{"formula": "Sc2RuB6", "sg": "Pbam, #55", "xc": "r2SCAN", "interband ε2 (3 eV)": 17, "interband ε2 (5 eV)": 9.5}
{"formula": "CaRhSn3", "sg": "I4mm", "xc": "r2SCAN", "interband ε2 (3 eV)": 12, "interband ε2 (5 eV)": 7.3}